Calculated properties

Calculations on tetragonal LiAgPb2Te2F2 (#115) with PET-MAD-S 1.6 (machine-learned potential) yield an energy of mixing from AgPbTeF and LiPbTeF in the P4/nmm structure of 1.459 meV/atom.